DFT results

Compound & Space group & Functional & Result \\
\hline
PbFe$_2$I$_8$ (lead iron iodide) & C2/m, monoclinic & r2SCAN+U+rVV10 & mean spins with what they induce (Fe) 5 μB \\
Sr$_2$NiTeO$_6$ & P2$_1$/c, monoclinic & r2SCAN+U & mean spins with what they induce (Ni) 2 μB \\
Eu-Au-In compound EuAuIn & Pnma, orthorhombic & r2SCAN+U & mean spins with what they induce (Eu) 7.21 μB \\
Y2Co2Ag & Cmmm & r2SCAN & mean spins with what they induce (Co) 1.03 μB \\
KCoMnCl$_6$ (potassium cobalt manganese chloride) & P1, triclinic & r2SCAN+U+rVV10 & mean spins with what they induce (Co) 3 μB; mean spins with what they induce (Mn) 4 μB \\
MgV$_2$I$_6$ (magnesium vanadium iodide) & C2/m, monoclinic & r2SCAN+U+rVV10 & mean spins with what they induce (V) 3 μB \\
Mg2AlCr3S8 & R-3m & r2SCAN & mean spins with what they induce (Cr) 3 μB \\
Na$_2$Mn(SO$_4$)$_2$ & C2/c, monoclinic & r2SCAN+U & mean spins with what they induce (Mn) 5 μB \\